P substituting for one Rh atom at a depth of 0.2 Å in Al/Rh-terminated RhAl(110) (off-site relaxation of P) was studied in rev-vdW-DF2 (remark: this method missed its lab check on pure metals), where its substitution energy (P taken from gaseous PH3 minus 3/2 H2, Rh returned to solid Rh) equals 1.20 eV and its segregation energy (from the like site 4.3 Å deep, negative if this site is favored) equals -1.96 eV.
Cr on Zr's site in monoclinic ZrO2 (P21/c) (net spin 3 μB at charge -1 and 4 μB at charge -2) was studied in r²SCAN (remark: one vibration describes it poorly; such values missed their lab check), where its Huang Rhys factor (charge -1, from the geometry of charge -2) equals 54, its effective phonon energy (charge -1, along the -1/-2 configuration coordinate) equals 35 meV and its effective phonon energy (charge -2, along the -1/-2 configuration coordinate) equals 21 meV.
SiH(NMe2)3 adsorbed on bare Ir(111) (coverage 0.98 per nm², reacted: split into SiC6H18N3 (on Ir) and H (on Ir), 1 Si-H bond opened) was studied in r2SCAN+rVV10 (remark: this method missed its lab check; other products may be lower), where its reactive adsorption energy from the gas (negative if exothermic) equals -3.70 eV.
tetragonal HfO$_2$:La,Nb (P42/nmc, 6.25% La and 6.25% Nb relative to all cations) (Hf$_{28}$La$_2$Nb$_2$O$_{64}$ SQS supercell, one configuration, matched to the polar phase's (001) plane at 0% biaxial strain, own lowest-energy orientation) was studied in PBEsol (remark: not checked against measurements; the tetragonal cell is distorted, and is tetragonal only on average), where its mean optical permittivity equals 5.22.
An O atom (neighbours Ga at 1.89 Å (which has 5 O), Ga at 2.05 Å (5 O), Ga at 2.07 Å (4 O), Ga at 2.16 Å (5 O); 3.45 Å from the defect) at an O vacancy (charge +2; the missing O was bonded to 3 Ga; nearest metals Ga at 2.4 Å, Ga at 2.5 Å, Ga at 2.6 Å, Ga at 3.5 Å and Ga at 3.5 Å) in amorphous Ga2O3 (1 eV broadening, energy scale calibrated to ZnO's measured peak) was studied in r2SCAN with half a core hole (remark: not checked against measurements; a learned potential made the glass; includes a lasting rearrangement of the glass), where its peak cross-section of the O K-edge absorption (1st of 3 peaks) equals 1.23 Mb, its peak cross-section of the O K-edge absorption (2nd of 3 peaks) equals 0.84 Mb and its peak cross-section of the O K-edge absorption (3rd of 3 peaks) equals 1.20 Mb.
A Ga atom (with a share of the trapped electrons; neighbours O at 1.86, 1.91 and 1.97 Å; nearest metal Ga at 2.44 Å; 1.61 Å from the defect) at an O vacancy holding one H (charge -1; as H on metal; the missing O was bonded to 3 Ga; nearest metals Ga at 1.5 Å, Ga at 1.6 Å, Ga at 2.1 Å, Ga at 2.7 Å and Ga at 3.4 Å) in non-crystalline In–Ga–Zn oxide with [In]:[Ga]:[Zn] = 1:4:1 was studied in LAK on r2SCAN geometries (remark: such values missed their lab check; a learned potential made the glass; metals trap two of the electrons, and in HSE06 such forms are almost never as stable as charge +1), where its quadrupole coupling C_Q of ⁷¹Ga equals -29.3 MHz and its field-gradient asymmetry η equals 0.74.
Within ωB97M-V//ωB97X-D3(BJ), gaseous GaF (name: gallium monofluoride) is found to have a Ga 4s share of the orbital emptied by vertical ionization of 62 %, a F 2p share of the orbital emptied by vertical ionization of 26 %, a Ga 4p share of the orbital emptied by vertical ionization of 8 % and a root-mean-square radius of the orbital emptied by vertical ionization of 1.6 Å.
Within HSE06 on r2SCAN geometries, an O atom (bonded to 3 Zn at 1.81 to 1.89 Å) in Ga-Zn-O in the amorphous phase (Ga:Zn at. ratio 1:2) (defect-free, melt-quenched sample 1) (remark: such values missed their lab check; a learned potential made the glass) is found to have a quadrupole coupling C_Q of ¹⁷O of 2.98 MHz.